First-principles data

[r2SCAN+rVV10] C30H24MnN4O8 in P-1, no. 2: elastic constant C45 = -10.8 GPa, elastic constant C46 = -4.2 GPa, elastic constant C56 = -1.7 GPa